crystal, symmetry, method, average volume per atom [Å3/atom]
WZn3As4 (tungsten zinc arsenide), P1, r2SCAN+rVV10, 18.4